Simulation summary

Crystal & Space group & Case & Theory & Surface energy [J/m2] \\
\hline
In2PSb & P3m1 & (11-20) surface, 6.6 Å film & PET-OMAD-S (machine-learned potential) & 0.44 \\
In2AlP2As & P3m1 & (11-20) surface, 8.3 Å film & DFT (PBE) & 0.60 \\